Calculated properties

CaSc2Pd4Ga [R-3m] by r²SCAN → width of the photon-energy range with hyperbolic dispersion 0.00 eV, average interband dielectric loss factor ε″ over the 800–2500 nm band 34
Ta4AlGe [P4/mcc] by r²SCAN → Ta-site Vzz 11.6 ×10²¹ V/m², ηQ(Ta) 0.10, Ta quadrupolar coupling constant CQ (absolute value) 893 MHz, highest Ta NQR frequency 191 MHz, Al-site Vzz 1.53 ×10²¹ V/m², ηQ(Al) 0.00
FrRb4F5 [C2/m] by r2SCAN+SOC → VB spin splitting 0.00 meV, α (VB spin splitting) 0.00 eV Å, SOC-induced conduction-band spin splitting 0.00 meV, CB spin-splitting coefficient α 0.00 eV Å
TaVF6 [R-3m] by r2SCAN+U → magnetic ordering (Curie) temperature 47 K, MFA critical temperature Tc 71 K, Weiss temperature -71 K, magnon bandwidth W 43 meV, quadratic spin-wave dispersion coefficient 79 meV Å², exchange stiffness constant 0.48 pJ/m
cubic perovskite YRh3B by r²SCAN → shear modulus 93.4 GPa, elastic modulus (E) 241 GPa, Poisson ratio (ν) 0.29, theoretical density 9.32 g cm⁻³, bulk modulus (K) 194 GPa, universal elastic anisotropy index 0.31
Ca5PdAu4 [P4/mmm] by r²SCAN → width of the photon-energy range with hyperbolic dispersion 0.00 eV, average interband dielectric loss factor ε″ over the 800–2500 nm band 12
strontium metagermanate (SrGeO3) [P21/c] by r²SCAN → stiffness coefficient c11 74.7 GPa, stiffness coefficient c12 33.9 GPa, stiffness coefficient c13 47.2 GPa, stiffness coefficient c22 174 GPa, stiffness coefficient c23 27.1 GPa, stiffness coefficient c33 82.4 GPa
L12 HfAl3 [Pm-3m] by r²SCAN → unscreened plasma energy of the conduction electrons 7.30 eV, lowest plasmon energy ħω_pl 16.62 eV, Q_LSP (−ε′/ε″) at 633 nm 0.18, solar energy absorption of an opaque layer 34 %, luminous transmittance T_lum for a 10 nm thin film 31 %, average interband dielectric loss factor ε″ over the 800–2500 nm band 28